crystal & space group & system & measured & theory & remark & result \\
\hline
In4S3Se3 & Pm & sheet, 1 layer & - & r²SCAN+D3(BJ)-ATM+SOC & doubtful & IP 5.20 eV \\
NaPSe$_3$(100) surface & P-1, triclinic & 11.8-Å-thick slab & - & DFT-PBEsol & - & surface energy per unit area 0.14 J/m² \\
Mg3VRh4 & P4/mmm & (110) surface, 6.5 Å film & - & DFT-r2SCAN & - & density of states within about 0.2 eV of the Fermi energy 0.680 states/eV per atom; spin polarization near the Fermi level 8.32 %; largest local magnetic moment (spin contribution) 1.489 μB \\
Ti$_2$CrRh & P4/mmm, tetragonal & neutral Ti-on-Rh antisite (TiRh), 32-atom supercell & - & DFT-HSE06 & - & density of states within about 0.4 eV of the Fermi energy 0.624 states/eV per atom \\
marcasite-type NiSe2 & Pnnm & (001) surface, 9.1 Å film & - & DFT-HSE06 & doubtful: it includes the strain energy of another functional's geometry & surface energy per unit area 0.36 J/m² \\
Li3N & P6/mmm & S substituting for N, 1 in 8 & undoped Li3N (P6/mmm): band gap 2.2 eV (300 K) & DFT-PBEsol & doubtful: the moment doesn't fit the electron count, so bands are partly filled on this k-mesh & calculated max. energy gap near E$_F$ 0.767 eV; calculated ε(lowest unoccupied) − ε(highest occupied) 0.000 eV \\
K$_2$AuAgO$_4$ & Pm, monoclinic & Hg-on-Ag substitution (HgAg), 1 out of 4 & - & DFT-PBEsol & - & net magnetic moment of the simulation cell (spin only) 1 μB; largest local magnetic moment (spin contribution) 0.237 μB \\
Sn3S4Se2 & R3 & - & - & MACE-MPA-0+D3(BJ) (machine-learned potential) & - & incompressibility 36 GPa \\
Pt$_6$PdSn & P4/mmm, tetragonal & Si-on-Sn substitution (SiSn), 1 out of 4 & - & r²SCAN+SOC & - & density of states within about 0.4 eV of the Fermi energy 0.906 states/eV per atom \\
YRhIn(10-10) surface & P-62m, hexagonal & 12.8-Å-thick slab & - & DFT-r2SCAN & - & work function Φ 3.30 eV \\
VMoSb$_4$ & Cm, monoclinic & Bi-on-Sb substitution (Bi$_{\mathrm{Sb}}$) (next to 2 Mo, 3 Sb and 1 V), 1 out of 24 & - & DFT-HSE06 & - & substitution energy 0.77 eV \\
BaCaZnTe$_3$ & Cmcm, orthorhombic & neutral Zn vacancy (VZn), 36-atom supercell & - & DFT (LDA) & doubtful: the moment doesn't fit the electron count, so bands are partly filled on this k-mesh & calculated max. energy gap near E$_F$ 1.522 eV; calculated ε(lowest unoccupied) − ε(highest occupied) 0.000 eV \\
lithium niobate-type magnesium metatitanate & - & Te-on-Ti substitution (TeTi), 1 out of 8 & - & DFT-HSE06 & - & cell parameter a 5.090 angstrom; unit cell dimension c 13.97 angstrom; average distance from the dopant site to its 3 nearest neighbors 1.946 angstrom; relative change in volume per atom 3.175 % \\
Sc3Cu & Pnma & (100) surface, 9.2 Å film & - & MACE-MPA-0 (machine-learned potential) & - & surface energy per unit area 1.29 J/m² \\
TiNi2Si2 & P4/nmm & - & - & WC & - & density of states within about 0.2 eV of the Fermi energy 0.586 states/eV per atom \\
pyroxene-type BiGaO$_3$(001) surface & - & 9.9-Å-thick slab & - & HISS & - & calculated E$_g$ (direct) 3.405 eV \\